DFT results

- C (Fd-3m), complex formed by a substitutional B dopant and a substitutional N dopant, charge -1, spin 1/2, about Cs symmetry, nucleus: C with 4 C at 1.48 to 1.55 Å, 1.48 Å from the atom with the most spin: DD-PBE0 on HSE06 geometries A$_{iso}$(¹³C) -18.7 MHz, dipolar ¹³C hyperfine coupling constant T (A∥ = a$_{iso}$ + 2T) 0.90 MHz, net spin within the atom's Voronoi cell -0.001 electrons
- 4H-SiC (P63mc), Mg on Si's site next to P on Si's site, 4H polytype, charge 0, spin 1/2, on the quasi-cubic site of Si and the quasi-cubic site of Si, about C1 symmetry, nucleus: C with 4 Si at 1.88 to 1.90 Å, 2.88 Å from the atom with the most spin: hybrid DFT (HSE06) A$_{iso}$(¹³C) 16.6 MHz, dipolar ¹³C hyperfine coupling constant T (A∥ = a$_{iso}$ + 2T) 6.18 MHz, net spin within the atom's Voronoi cell 0.056 electrons, PAW-sphere s spin population of the atom 0.003 electrons, site-projected net spin of p character (PAW sphere) 0.033 electrons
- corundum (Al$_{2}$O$_{3}$), complex formed by a C substitutional on O and a F substitutional on O, charge +1, spin 1, about C1 symmetry, nucleus: C with 4 Al at 1.93 to 2.10 Å, part of the defect and with the most spin: hybrid DFT (HSE06) (remark: the ground state is unsure) A$_{iso}$(¹³C) 20.2 MHz, dipolar ¹³C hyperfine coupling constant T (A∥ = a$_{iso}$ + 2T) -34.6 MHz, net spin within the atom's Voronoi cell 1.423 electrons, PAW-sphere s spin population of the atom 0.032 electrons, site-projected net spin of p character (PAW sphere) 0.753 electrons